HfCuGe2 (P4/nmm, tetragonal) (r2SCAN-relaxed structure) was studied in LAK, where its product ρλ of resistivity and mean free path (constant mean free path, along a) equals 11.9 ×10⁻¹⁶ Ω m², its product ρλ of resistivity and mean free path (constant mean free path, along c) equals 20.3 ×10⁻¹⁶ Ω m² and its product ρλ of resistivity and mean free path (constant mean free path, from the conductivity's mean over directions) equals 13.8 ×10⁻¹⁶ Ω m².
La2InGe2 (P4/mbm, tetragonal) (r2SCAN-relaxed structure) was studied in r2SCAN+SOC, where its product ρλ of resistivity and mean free path (constant mean free path, along a) equals 34.7 ×10⁻¹⁶ Ω m², its product ρλ of resistivity and mean free path (constant mean free path, along c) equals 14.6 ×10⁻¹⁶ Ω m² and its product ρλ of resistivity and mean free path (constant mean free path, from the conductivity's mean over directions) equals 23.8 ×10⁻¹⁶ Ω m².
Within r2SCAN+SOC, YReB4 (Pbam) (r2SCAN structure, axes c < a < b) is found to have a product ρλ of resistivity and mean free path (constant mean free path, along a) of 22.4 ×10⁻¹⁶ Ω m², a product ρλ of resistivity and mean free path (constant mean free path, along b) of 57.9 ×10⁻¹⁶ Ω m², a product ρλ of resistivity and mean free path (constant mean free path, along c) of 29.3 ×10⁻¹⁶ Ω m² and a product ρλ of resistivity and mean free path (constant mean free path, from the conductivity's mean over directions) of 31.2 ×10⁻¹⁶ Ω m².
Within r2SCAN+SOC, Hf2Ni (I4/mcm, tetragonal) (r2SCAN-relaxed structure) is found to have a product ρλ of resistivity and mean free path (constant mean free path, along a) of 43.1 ×10⁻¹⁶ Ω m², a product ρλ of resistivity and mean free path (constant mean free path, along c) of 31.2 ×10⁻¹⁶ Ω m² and a product ρλ of resistivity and mean free path (constant mean free path, from the conductivity's mean over directions) of 38.2 ×10⁻¹⁶ Ω m².
Hf5ZnSb3 (P63/mcm) (r2SCAN structure) was studied in r2SCAN+SOC, where its product ρλ of resistivity and mean free path (constant mean free path, along a) equals 35.6 ×10⁻¹⁶ Ω m², its product ρλ of resistivity and mean free path (constant mean free path, along c) equals 28.8 ×10⁻¹⁶ Ω m² and its product ρλ of resistivity and mean free path (constant mean free path, from the conductivity's mean over directions) equals 33.0 ×10⁻¹⁶ Ω m².
Within hybrid DFT (HSE06), LaCoAl4 (Pmma, orthorhombic) (structure optimized with r2SCAN, axes chosen so that a > c > b) is found to have a product ρλ of resistivity and mean free path (constant mean free path, along a) of 75.4 ×10⁻¹⁶ Ω m², a product ρλ of resistivity and mean free path (constant mean free path, along b) of 103 ×10⁻¹⁶ Ω m², a product ρλ of resistivity and mean free path (constant mean free path, along c) of 65.9 ×10⁻¹⁶ Ω m² and a product ρλ of resistivity and mean free path (constant mean free path, from the conductivity's mean over directions) of 78.6 ×10⁻¹⁶ Ω m².
Within DFT (PBEsol), Y11Ni4In9 (Cmmm, orthorhombic) (after r2SCAN structural relaxation, unit cell with c < a < b) is found to have a product ρλ of resistivity and mean free path (constant mean free path, along a) of 44.7 ×10⁻¹⁶ Ω m², a product ρλ of resistivity and mean free path (constant mean free path, along b) of 53.6 ×10⁻¹⁶ Ω m², a product ρλ of resistivity and mean free path (constant mean free path, along c) of 15.2 ×10⁻¹⁶ Ω m² and a product ρλ of resistivity and mean free path (constant mean free path, from the conductivity's mean over directions) of 28.1 ×10⁻¹⁶ Ω m².
Within DFT (PBEsol), Re3N (P-6m2) (remark: not checked against measurements) is found to have a product ρλ of resistivity and mean free path (constant mean free path, along a) of 10.3 ×10⁻¹⁶ Ω m², a product ρλ of resistivity and mean free path (constant mean free path, along c) of 6.10 ×10⁻¹⁶ Ω m² and a product ρλ of resistivity and mean free path (constant mean free path, averaged over directions) of 8.36 ×10⁻¹⁶ Ω m².